Calculated properties

| formula | symmetry | system | method | remark | substitution energy [eV] |
|---|---|---|---|---|---|
| GeSi3C3Sn | Pm | bismuth on the tin site (Bi(Sn)), site fraction 1/4 | hybrid DFT (HSE06) | doubtful: it includes the strain energy of another functional's geometry | 1.6 |
| InAsS3 | - | silicon on the arsenic site (Si(As)) in a sheet, site fraction 1/4 | DFT (r2SCAN) | - | -0.3 |
| CdHg2Te3 | Pm | bismuth on the cadmium site (Bi(Cd)) (site 1 of 2), site fraction 1/4 | hybrid DFT (HSE06) | doubtful | 2.2 |
| Zr4NbAu3 | P4/mmm | cadmium on the gold site (Cd(Au)) (8-fold site), site fraction 1/12 | DFT (PBEsol) | - | 0.9 |
| Pt7Cu | Fm-3m | titanium on the platinum site (Ti(Pt)) (next to 2 Cu and 10 Pt), site fraction 1/28 | r2SCAN+SOC | doubtful: it includes the strain energy of another functional's geometry | -3.4 |
| NbSi | P2_13 | vanadium on the niobium site, site fraction 1/16 | vdW-DF3-opt2 | doubtful: it includes the strain energy of another functional's geometry | 0.3 |
| chalcopyrite zinc germanium diphosphide | - | silver on the zinc site (Ag(Zn)), site fraction 1/10 | hybrid DFT (HSE06) | doubtful: it includes the strain energy of another functional's geometry | 2.0 |
| HgZn2S3 | P2_1 | silver on the mercury site (Ag(Hg)), site fraction 1/4 | PET-OMAD-S+D3(BJ) (machine-learned potential) | - | 0.8 |
| Co2B (dicobalt boride) | I4/mcm | silver on the cobalt site (Ag(Co)), site fraction 1/16 | DFT (r2SCAN) | - | 2.7 |
| CdIn4P4S | R3m | germanium on the indium site (Ge(In)) (site 4 of 4), site fraction 1/16 | hybrid DFT (HSE06) | - | 1.5 |
| AgCu5P | P4/mmm | oxygen on the phosphorus site (O(P)), site fraction 1/4 | MACE-MPA-0 (machine-learned potential) | - | 0.0 |
| KBa2TlI6 | R3 | cesium on the barium site (Cs(Ba)) (site 1 of 2), site fraction 1/8 | DFT (r2SCAN) | - | 3.2 |
| CaTaPd6 | P4/mmm | copper on the palladium site (Cu(Pd)) (next to 4 Ca and 8 Pd), site fraction 1/24 | hybrid DFT (HSE06) | doubtful | 0.9 |
| Ti2ZnN MAX phase | - | arsenic on the nitrogen site (As(N)), site fraction 1/8 | DFT (r2SCAN) | - | 5.3 |
| Mg4As3 | I-43d | Ag substituting for Mg, 1 in 16 | DFT-LDA | doubtful: it includes the strain energy of another functional's geometry | 1.0 |
| Au3Ag3Ga | P63/m | Ge substituting for Ga, 1 in 4 | DFT (PBEsol) | doubtful | 0.5 |
| chalcopyrite silver gallium disulfide | I-42d | mercury on the silver site (Hg(Ag)), site fraction 1/8 | WC | doubtful: it includes the strain energy of another functional's geometry | 1.1 |
| L12-ordered Fe3Pt | - | tungsten on the platinum site (W(Pt)), site fraction 1/8 | hybrid DFT (HSE06) | doubtful: it includes the strain energy of another functional's geometry | 3.7 |
| MgPb3Sn2S6 | P3m1 | chlorine on the sulfur site (Cl(S)) (site 6 of 6), site fraction 1/18 | hybrid DFT (HSE06) | doubtful: it includes the strain energy of another functional's geometry | -0.2 |
| Zr2Ir6B | P4/mmm | tungsten on the zirconium site (W(Zr)), site fraction 1/8 | DFT (r2SCAN) | - | 3.1 |
| Sr2Mg2SiGe | P4mm | Pb substituting for Mg, 1 in 8 | MACE-MPA-0 (machine-learned potential) | - | 1.1 |
| La2RhSe | R-3m | Cl substituting for Se, 1 in 7 | PET-MAD-S 1.6 (machine-learned potential) | - | 0.2 |
| HfZrS3Te | P-3m1 | Br substituting for S (site 3 of 3), 1 in 18 | r2SCAN+D3(BJ) | - | 0.3 |
| CoAgAl2 | I-4m2 | nickel on the cobalt site (Ni(Co)), site fraction 1/9 | SOGGA | doubtful: it includes the strain energy of another functional's geometry | -0.4 |